GGA-PBEsol predicts that C on O's site in bixbyite In2O3 in Ia-3 (charge +4, C relaxed off the site, like an interstitial beside a vacancy) (remark: rough, as an atom is too loosely held to be harmonic) has a C–O bond-stretching force constant (closest O atom among the neighbours of C and of its original site) of 41.4 eV/Å², a k_stretch(C–O) for the 2nd nearest O neighbouring C or its starting site of 35.2 eV/Å², a C–In bond-stretching force constant (closest In atom among the neighbours of C and of its original site) of 7.9 eV/Å², a k_stretch(C–In) for the 2nd nearest In neighbouring C or its starting site of 4.7 eV/Å², a longitudinal spring constant between carbon and its 3rd nearest indium atom among the neighbors of its relaxed and initial positions of 3.1 eV/Å² and a C–In bond-stretching force constant (4th closest In atom among the neighbours of C and of its original site) of -0.1 eV/Å².